{"compound": "Cl-covered Si(110)", "system": "reaction GeCl2(g) + Cl* → GeCl3* (insertion in a surface bond) at a surface Si atom, 1.25 nm² cell", "method": "r²SCAN+rVV10", "remark": "not checked against measurements; includes the strain of a crowded layer", "adsorption energy before reaction (negative if bound) [eV]": -0.42, "reaction energy (from the separated reactants to the product) [eV]": 0.19}
{"compound": "amorphous SiO2 surface bearing 4.1 OH per square nanometer", "system": "etch step (*O)3SiF + ClF3(g) → (*O)2SiF2 + *OClF2 (ClF3 breaking the Si-O back bond), at the Si that starts bonded to F at 1.59, O at 1.60, O at 1.61 and O at 1.63 Å, whose 1.63 Å bond breaks, 1.45 nm² cell", "method": "r²SCAN+rVV10", "remark": "not checked against measurements; one patch of a glass that a learned potential made; one site of one small amorphous model; the reference surface relaxed to a lower form; the surface is metastable, as it has a lower form", "adsorption energy before reaction (negative if bound) [eV]": -0.76, "reaction energy (from the separated reactants to the product) [eV]": -1.34}